Within rev-vdW-DF2//r²SCAN+rVV10, MoO2Cl2 adsorbed on a full inhibitor layer of hexafluoroacetylacetone (enol) (bound by Hhfac + NH2* → C5HO2F6* + NH3; 1.7 per nm²), less one molecule per cell, on amorphous Si3N4 with 4.3 NH2 and 4.3 NH per nm² (1.16 nm² cell) (remark: not checked against measurements; one patch of a glass that a learned potential made; the slab has a lower form) is found to have a ΔE_ads for the molecularly adsorbed state (negative = stable) of -0.98 eV.
Within PBE0-D3(BJ)//ωB97X-D3(BJ), the gas-phase dissociative ionization e⁻ + SnCl2(OMe) → SnCl(OMe)⁺ + Cl + 2 e⁻ (remark: not checked against measurements) is found to have a minimum energy thermochemically required for the reaction at 0 K of 11.05 eV.